Calculated properties

DyCuS$_{2}$ [#62], H at an interstitial site / the study of a defect (r2SCAN, against HSE06's band edges) / E$_{form}$ (mid-gap Fermi level, growth conditions favoring the defect): 1.63 eV